Calculated properties

Within ωB97M-V/SMD//B3LYP-D4 with no outer waters, [Mn(SO4)(H2O)5]+ in aqueous media (octahedral, quintet, ligand bound by 1 sulfuryl O; ligand, in any protonation state: sulfate) is found to have an intrinsic atomic orbital charge on Mn of 1.73 e, an intrinsic atomic orbital charge on the SO4 ligand of -1.39 e, a mean intrinsic atomic orbital charge per water ligand of 0.13 e, an intrinsic atomic orbital charge on the most positive H of 0.460 e and a spin population on Mn of 3.86.